DFT results

Task: estimate the r²SCAN result for cubic Zr6ZnBi [Pm-3].
Answer: reflectance at 450 nm 53 %, reflectance at 550 nm 60 %, reflectance at 633 nm 62 % and reflectance at 650 nm 62 %

Task: estimate the r²SCAN result for Zn3Ga2Sn [C2/m].
Answer: reflectance at 450 nm 80 %, reflectance at 550 nm 80 %, reflectance at 633 nm 81 % and reflectance at 650 nm 81 %